Calculated properties

Q: What does HSE06 give for Ni on Y's site in orthorhombic YF3 (space group Pnma) (remark: this charge state isn't settled)?
A: The d_NN(Ni–F) at q = -3 is 1.83 angstrom and the Ni displacement from the ideal lattice site, charge state -3 is 1.60 angstrom.